Calculated properties

According to CCSD(T)//PBE0-D3(BJ), the gas-phase reaction P(OiPr)3 + NH3 → P(NH2)(OiPr)2 + iPrOH (remark: not checked against measurements; the barrier from the reactants' complex may be much higher) has an activation enthalpy at 298 K (one step, from separated reactants) of 215.2 kJ/mol.

At the rev-vdW-DF2 level, CH3O adsorbed on the Al/Ir-terminated IrAl(110) surface shows a shortest bond from adsorbate O to surface Al of 2.00 Å, a shortest bond from adsorbate O to surface Ir of 2.27 Å, a C-H bond length within the adsorbate of 1.10 Å and a C-O bond length within the adsorbate of 1.45 Å.

According to r²SCAN+rVV10, one H2O molecule in amorphous silicon oxycarbide with 9% C and no H (modelled as Si42C10O64) (at one cell's lowest site, centred 2.31 Å from the nearest atom of the undisturbed glass, closest contact H to O 1.82 Å, at rest) (remark: the glass is a bond-switching model; for the intact gas, which may also react with the glass) has a harmonic wavenumber of the guest with the glass held still (highest mode) of 3610 cm-1, a harmonic wavenumber of the guest with the glass held still (2nd highest mode) of 3450 cm-1, a harmonic wavenumber of the guest with the glass held still (3rd highest mode) of 1590 cm-1, a harmonic wavenumber of the guest with the glass held still (4th highest mode) of 850 cm-1, a harmonic wavenumber of the guest with the glass held still (5th highest mode) of 730 cm-1 and a harmonic wavenumber of the guest with the glass held still (6th highest mode) of 470 cm-1.

At the HISS level, H at an interstitial site in a-In2O3 (remark: a learned potential made the glass; not checked against measurements; in r2SCAN it would probably ionise first at some sites; a larger cell would probably lower r2SCAN's barrier at some sites) shows a standard deviation over sites of the lowest single-hop barrier (charge -1, H moves among the metals) of 0.55 eV.

According to rev-vdW-DF2, Cl in place of one Si atom 1.9 Å below the Co/Si-terminated CoSi2(110) surface has a height of Cl above the clean surface's top atoms of -1.78 Å, a displacement of Cl from the lattice site of 0.11 Å, a distance from Cl to the nearest Co of 2.19 Å, a Bader charge of Cl of -0.48 e and a largest displacement of a host atom of 0.32 Å.

At the DFT-r2SCAN level, WSi2 (C11b), (112)[1-10] symmetric tilt GB, Cl on W site (solute coverage of one atom per 0.82 nm²) (remark: not checked against measurements; the solute relaxes over 1 Å off that site) shows a segregation energy from a substitutional site in bulk WSi2 (negative if bound) (most stable site) of -1.92 eV.

At the PBEsol ΔSCF on r²SCAN+rVV10 geometries level, a C atom (in C6MoO6; bonded to O and Mo; 2.2 Å above the adsorbate-free surface's top heavy atom; one of 4 alike) of reacted Mo(CO)6 (turned into C6H2MoNO6 (with NH2 from the slab, on Si)) on amorphous Si3N4 slab terminated by NH2 (4.3 nm⁻²) and NH (4.3 nm⁻²) (θ = 0.86 nm⁻²) (remark: not checked against measurements; one small patch, and a learned potential made the glass; the surface is metastable, as it has a lower form; other products may be lower) shows a core-level C 1s binding-energy shift (relative to C bonded to O and Mo in gaseous hexacarbonylmolybdenum) of -2.66 eV.

According to DFT-r2SCAN, an In atom (bonded to 6 O; 3.84 Å from the defect) at an O vacancy holding one H (charge +1; as H on metal; the missing O was bonded to 3 In and 1 Ga; nearest metals Ga at 1.9 Å, In at 2.2 Å, In at 2.4 Å, In at 2.5 Å and Ga at 3.4 Å) in amorphous multicomponent oxide with In, Ga and Zn cations in a mole ratio of 2:1:2 (remark: such values missed their lab check, which had only other elements; a learned potential made the glass) has a quadrupole coupling C_Q of ¹¹⁵In of 198 MHz and a field-gradient asymmetry η of 0.64.

At the optB88-vdW//r²SCAN+rVV10 level, the reaction [C3H4F3S]* + MoCl5 → Cl* + [C3H4F3S]MoCl4 at a full inhibitor layer of CF3C2H4SH (bound by CF3C2H4SH + OH* → C3H4SF3* + H2O; 2.7 per nm²), less one molecule per cell, on amorphous Al2O3 film surface with an areal OH density of 7.2/nm² (surface cell area 1.11 nm²) (remark: not checked against measurements; one patch of a glass that a learned potential made; the slab has a lower form) shows a reaction energy (from the separated reactants to the separated products) of -0.45 eV.

According to r²SCAN with HSE06 band edges, O-site Se in alpha-quartz SiO2 (P3221) (remark: such peaks were too low in GaN) has an emission peak if radiative (electron capture at charge +1) of 4.62 eV.

According to RPBE//rev-vdW-DF2, an adlayer of Me-amd on Al/Rh-terminated RhAl(110) (1.01 nm² cell, Me-amd: N,N'-dimethylacetamidinate) (remark: not checked against measurements) has a mean formation energy per adsorbate (1.0 per nm², against CH4(g), NH3(g) and H2(g)) of 5.15 eV, a mean formation energy per adsorbate (2.0 per nm², against CH4(g), NH3(g) and H2(g)) of 5.41 eV, a mean formation energy per adsorbate (3.0 per nm², against CH4(g), NH3(g) and H2(g)) of 5.65 eV and a mean formation energy per adsorbate (4.0 per nm², against CH4(g), NH3(g) and H2(g)) of 6.20 eV.

At the r²SCAN on r²SCAN+rVV10 geometries level, La_Hf–V_O complex at the 180° (010) domain wall in orthorhombic Pca2_1 Hf0.5Zr0.5O2 (with the tetragonal pattern reversed and the polar layers in register, which is locally Pbca, cations ordered in planes that alternate along c, charge +1, defect at (0, 0, 0) and (0.25, -0.25, 0.25) of the non-polar parent's cell, 3-fold O site, one defect per 53 Å² of wall) (remark: not checked against measurements; the defect's form is only metastable; uncorrected for its images' field, which can attract the wall) shows a binding energy to the wall (positive if they attract) of 0.069 eV and a size of its energy difference between the two domains of 0.001 eV.